Simulation summary

Crystal & Space group & Functional & Result \\
\hline
Heusler Pd$_{2}$TiIn & - & r2SCAN meta-GGA & nearest-neighbour Pd–In distance 2.77 Å; nearest-neighbour Pd–Ti distance 2.77 Å \\
Ge2 Mg1 Ni1 & P4/nmm, no. 129 & r2SCAN meta-GGA & nearest-neighbour Ni–Ge distance 2.36 Å; nearest-neighbour Mg–Ge distance 2.69 Å \\
Ba1 Cs2 Hg1 Sb2 & Pmc2$_{1}$, no. 26 & r²SCAN+rVV10 & nearest-neighbour Hg–Sb distance 2.85 Å; nearest-neighbour Ba–Sb distance 3.57 Å; nearest-neighbour Cs–Sb distance 3.63 Å \\
Sn2OBrF & Cmme & r2SCAN meta-GGA & nearest-neighbour Sn–O distance 2.25 Å; nearest-neighbour Sn–F distance 2.49 Å; nearest-neighbour Sn–Br distance 3.18 Å \\